Calculated properties

- Sr8Ir4CoPt3 in R3m: DFT (r2SCAN) mean atomic volume 33.3 A^3/atom
- CsInSe₃ in Cc, monoclinic: DFT (PBEsol) mean atomic volume 34.6 A^3/atom
- PdAuCu₃In in P3m1, trigonal: DFT (r2SCAN) mean atomic volume 14.5 A^3/atom
- Pb2SiGe2 in Cm: DFT (PBEsol) mean atomic volume 28.4 A^3/atom
- CoSc₂O in R-3m, rhombohedral: DFT (r2SCAN) mean atomic volume 13.6 A^3/atom
- TaWSSe₃ in P-3m1, trigonal: DFT-LDA mean atomic volume 19.7 A^3/atom
- Mn₇Pd₉ in I4/mmm, tetragonal, P = 3 GPa: PET-OMat-S (machine-learned potential) (remark: not the ground state) mean atomic volume 14.8 A^3/atom
- CsMnOSe in P4/nmm, tetragonal: BEEF-vdW (remark: not the ground state) mean atomic volume 26.7 A^3/atom